DFT results

1. Ag2GeS3 (010) (P21/c), 9.7 Å thick film: r²SCAN surface energy per unit area 0.2 J/m²
2. titanium nickel germanide TiNi6Ge6 (P6/mmm), (10-11) face, 3.8 Å thick film: LDA E_vac − E_F 4.6 eV
3. FeCoSi (Pnma), (010) surface, 7.4 Å film: r²SCAN (remark: doubtful: it includes the strain energy of another functional's geometry) surface energy per unit area 1.6 J/m²
4. indium aluminum telluride InAl4Te7 (Pmn21), point defect Pb_{Al} (site 2 of 2), sublattice concentration 1/16: MS0 (remark: doubtful: it includes the strain energy of another functional's geometry) ΔE_sub 0.5 eV
5. Ni-Al compound Ni4Al (Imma): optPBE-vdW (remark: doubtful: it includes the strain energy of another functional's geometry) E_f -0.3 eV per atom
6. 4H-Ge (P63/mmc), Cr substituting for Ge (site 2 of 2), 1 in 32: GGA-PBEsol (remark: doubtful: the moment doesn't fit the electron count, so bands are partly filled on this k-mesh) net magnetic moment of the simulation cell (spin only) 2.263 Bohr magnetons, highest spin moment of any atom 2.533 Bohr magnetons
7. Sr-Ca-Au-Sn compound SrCaAu2Sn2 (P-3m1), (11-20) face, 4.8 Å thick film: HSE12s (remark: doubtful: it includes the strain energy of another functional's geometry) surface energy per unit area 0.8 J/m²
8. Bi2Si2O7 (110) (C2/m), 16.7 Å thick film: SG4 electron affinity (EA) 3.6 eV